Calculated properties

C49 HfSi2 in Cmcm, (001) surface, 3.6 Å film
functional: vdW-DF
remark: doubtful: it includes the strain energy of another functional's geometry
γ_surf: 1.45 J m⁻²

Al3Rh (111) surface in Pm-3m, 4.4 Å film
functional: WC
remark: doubtful: it includes the strain energy of another functional's geometry
γ_surf: 0.96 J m⁻²

CdHgSSe (11-20) surface in P3m1, 8.4 Å film
functional: revPBE
remark: doubtful: it includes the strain energy of another functional's geometry
γ_surf: 0.14 J m⁻²

GeHfO4 (100) surface in Cmmm, 13.1 Å film
functional: r2SCAN meta-GGA
remark: doubtful: it includes the strain energy of another functional's geometry
γ_surf: 1.12 J m⁻²

B4Cr (110) surface in Immm, 7.2 Å film
functional: DFT-LDA
remark: doubtful
γ_surf: 2.84 J m⁻²

AuCa6Mg (100) surface in C2/m, 5.9 Å film
functional: DFT (PBEsol)
γ_surf: 0.91 J m⁻²

AuSe (010) surface in C2/m, 3.7 Å film
functional: revPBE
remark: doubtful: it includes the strain energy of another functional's geometry
γ_surf: 0.73 J m⁻²

AlInSb2 (11-20) surface in R3m, 6.8 Å film
functional: DFT (PBEsol)
remark: doubtful: it includes the strain energy of another functional's geometry
γ_surf: 0.52 J m⁻²

PdZn (11-20) surface in R-3m, 5.7 Å film
functional: DFT (PBEsol)
remark: doubtful: it includes the strain energy of another functional's geometry
γ_surf: 1.55 J m⁻²

SiGeN2O in P21, (100) surface, 9.5 Å film
functional: SevenNet-l3i5 (machine-learned potential)
γ_surf: 1.67 J m⁻²

Cs2CuNbSe4 (100) surface in Fddd, 7.1 Å film
functional: MACE-MPA-0 (machine-learned potential)
γ_surf: 0.65 J m⁻²

Lu2S3 in R-3c, (0001) surface, 6.0 Å film
functional: r2SCAN meta-GGA
γ_surf: 1.03 J m⁻²

CoFe2 (001) surface in Fmmm, 18.1 Å film
functional: MEAM (force field)
γ_surf: 2.41 J m⁻²

Zr2GaBi in Amm2, (010) surface, 3.9 Å film
functional: PET-OMat-S (machine-learned potential)
γ_surf: 1.29 J m⁻²

AlGaInP3 (11-20) surface in P3m1, 9.9 Å film
functional: DFT (PBE)
remark: doubtful: it includes the strain energy of another functional's geometry
γ_surf: 0.69 J m⁻²

rock-salt NaF in Fm-3m, (001) surface, 6.8 Å film
functional: PET-MAD-S 1.6 (machine-learned potential)
γ_surf: 0.38 J m⁻²

rock-salt PbSe in Fm-3m, (001) surface, 12.4 Å film
functional: r2SCAN meta-GGA
γ_surf: 0.20 J m⁻²

wurtzite InP (10-10) surface in P6_3mc, 7.3 Å film
functional: DFT (PBE)
γ_surf: 0.49 J m⁻²
experiment: InP (F-43m): surface energy 0.86 J/m² (single crystal, (110) face, indentation bend fracture)

PbCl2-type S2Th (001) surface, 17.1 Å film
functional: DFT (PBEsol)
γ_surf: 0.73 J m⁻²

CoIr (11-20) surface in R-3m, 5.2 Å film
functional: DFT (PBE)
remark: doubtful: it includes the strain energy of another functional's geometry
γ_surf: 3.00 J m⁻²

Al2CO (100) surface in Ima2, 7.9 Å film
functional: r2SCAN meta-GGA
remark: doubtful: it includes the strain energy of another functional's geometry
γ_surf: 1.68 J m⁻²

MoSi2-type Au2Al in I4/mmm, (110) surface, 7.0 Å film
functional: EAM (force field)
γ_surf: 0.91 J m⁻²

Bi3SSe2 (11-20) surface in P-3m1, 4.5 Å film
functional: DFT (PBEsol)
γ_surf: 0.31 J m⁻²

orthorhombic ClNaO4 (001) surface, 14.2 Å film
functional: PW91
remark: doubtful: it includes the strain energy of another functional's geometry
γ_surf: 0.15 J m⁻²

CaGeSi (11-20) surface in R3m, 9.7 Å film
functional: DFT (PBEsol)
γ_surf: 0.96 J m⁻²

YAgSb2 in P4/nmm, (100) surface, 8.6 Å film
functional: DFT (PBEsol)
γ_surf: 1.04 J m⁻²

O4SiSn (100) surface in Pmn2_1, 5.9 Å film
functional: rigid-ion Morse (force field)
γ_surf: 1.41 J m⁻²

Pb3S2Se (10-10) surface in P-3m1, 14.6 Å film
functional: DFT (PBE)
remark: doubtful: it includes the strain energy of another functional's geometry
γ_surf: 0.33 J m⁻²

MoNb (010) surface in Cmmm, 13.8 Å film
functional: optB88-vdW
remark: doubtful: it includes the strain energy of another functional's geometry
γ_surf: 2.60 J m⁻²

HfO4Ti (001) surface in C2/m, 14.4 Å film
functional: MACE-MPA-0 (machine-learned potential)
γ_surf: 1.60 J m⁻²

GaMgO4Sc (11-20) surface in R3m, 4.9 Å film
functional: revTPSS
remark: doubtful: it includes the strain energy of another functional's geometry
γ_surf: 1.33 J m⁻²

Bi2Ni (001) surface in C2/m, 5.5 Å film
functional: SevenNet-0 (machine-learned potential)
γ_surf: 0.26 J m⁻²